{"compound": "Al₄GeO₈", "space_group": "C2/m, no. 12", "system": "(001) slab, 22.7 Å thick", "method": "vdW-DF-cx", "remark": "doubtful: it includes the strain energy of another functional's geometry", "surface energy [J/m²]": 2.1}
{"compound": "C49 HfSi₂", "system": "(001) slab, 3.6 Å thick", "method": "r2SCAN", "remark": "doubtful: it includes the strain energy of another functional's geometry", "surface energy [J/m²]": 1.7}
{"compound": "GaIn₂Te₂Se", "space_group": "P3m1, no. 156", "system": "(112̄0) slab, 4.2 Å thick", "method": "PBEsol", "surface energy [J/m²]": 0.3}
{"compound": "In₃PAs₂", "space_group": "Imm2, no. 44", "system": "(100) slab, 6.4 Å thick", "method": "PET-OMAD-S (machine-learned potential)", "surface energy [J/m²]": 0.6}